Calculated properties

Task: estimate the HSE result for a Hf substitutional on Al neighboring a Zn substitutional on Al in AlN (most stable geometry for each charge state) (remark: not checked against measurements).
Answer: lowest principal value of the defect elastic dipole, q = -1, Fermi energy at the valence-band maximum (expansion positive) 9.0 eV, middle of the three eigenvalues of the elastic dipole P, charge state q = -1, Fermi level pinned at the VBM, P > 0 for expansion 22.5 eV and P$_{max}$(q = -1, E$_{F}$ = E$_{VBM}$), largest eigenvalue of the elastic dipole tensor (positive = expansion) 22.8 eV

Task: estimate the HSE result for a Si-on-C antisite neighboring a C vacancy defect in 4H-SiC (most stable geometry for each charge state) (remark: not checked against measurements).
Answer: lowest principal elastic dipole moment at charge 0 (positive sign: defect expands the lattice) 7.6 eV, median of the three elastic dipole tensor eigenvalues for the defect with charge 0 (positive when the crystal tends to expand) 9.2 eV and highest principal component of the elastic dipole tensor, P$_{max}$ (charge state 0, positive for expansion of the host) 36.9 eV

Q: What does DD-r²SCAN give for a Si substitutional neighboring a F interstitial defect in Ge (most stable geometry for each charge state)?
A: The lowest principal value of the defect elastic dipole, q = -1, Fermi energy at the valence-band maximum (expansion positive) is -0.2 eV, the middle of the three eigenvalues of the elastic dipole P, charge state q = -1, Fermi level pinned at the VBM, P > 0 for expansion is 3.1 eV and the P$_{max}$(q = -1, E$_{F}$ = E$_{VBM}$), largest eigenvalue of the elastic dipole tensor (positive = expansion) is 3.1 eV.

Task: estimate the HSE result for Ga on Al's site next to N on O's site in θ-Al2O3 in C2/m (in its lowest form at each charge) (remark: not checked against measurements).
Answer: lowest principal value of the defect elastic dipole, q = +1, Fermi energy at the valence-band maximum (expansion positive) -4.9 eV, middle of the three eigenvalues of the elastic dipole P, charge state q = +1, Fermi level pinned at the VBM, P > 0 for expansion 8.9 eV and P$_{max}$(q = +1, E$_{F}$ = E$_{VBM}$), largest eigenvalue of the elastic dipole tensor (positive = expansion) 14.8 eV

Task: estimate the HSE result for a Ge substitutional on Y neighboring a Ge substitutional on Y in bixbyite Y$_{2}$O$_{3}$ (most stable geometry for each charge state) (remark: not checked against measurements).
Answer: lowest principal value of the defect elastic dipole, q = +2, Fermi energy at the valence-band maximum (expansion positive) -24.0 eV, middle of the three eigenvalues of the elastic dipole P, charge state q = +2, Fermi level pinned at the VBM, P > 0 for expansion -19.7 eV and P$_{max}$(q = +2, E$_{F}$ = E$_{VBM}$), largest eigenvalue of the elastic dipole tensor (positive = expansion) -11.4 eV

Task: estimate the RPBE result for vanadium (V, which isn't a vacancy) on Ta's site next to a vacancy of Ta in Ta in Im-3m (in the lowest form on its migration path) (remark: a rival form or path lies close; the same calculation in PBEsol missed its lab check).
Answer: P$_{min}$, lowest principal value of the elastic dipole tensor P$_{ij}$ (P > 0 for expansion) -15.0 eV, middle principal value of the elastic dipole tensor P$_{ij}$ (positive = expands the crystal) -15.0 eV and largest principal value of the elastic dipole tensor (positive for lattice expansion) -14.8 eV

Task: estimate the DD-r²SCAN result for F on O's site next to Y on La's site in hexagonal La2O3 in P-3m1 (in its lowest form at each charge) (remark: not checked against measurements).
Answer: lowest principal value of the defect elastic dipole, q = -1, Fermi energy at the valence-band maximum (expansion positive) 2.5 eV, middle of the three eigenvalues of the elastic dipole P, charge state q = -1, Fermi level pinned at the VBM, P > 0 for expansion 5.8 eV and P$_{max}$(q = -1, E$_{F}$ = E$_{VBM}$), largest eigenvalue of the elastic dipole tensor (positive = expansion) 7.6 eV

Q: What does DD-r²SCAN give for a F substitutional on O neighboring a Sc substitutional on Hf in HfO$_{2}$ in #29 (most stable geometry for each charge state) (remark: not checked against measurements)?
A: The lowest principal value of the defect elastic dipole, q = -2, Fermi energy at the valence-band maximum (expansion positive) is -0.3 eV, the middle of the three eigenvalues of the elastic dipole P, charge state q = -2, Fermi level pinned at the VBM, P > 0 for expansion is 4.4 eV and the P$_{max}$(q = -2, E$_{F}$ = E$_{VBM}$), largest eigenvalue of the elastic dipole tensor (positive = expansion) is 18.4 eV.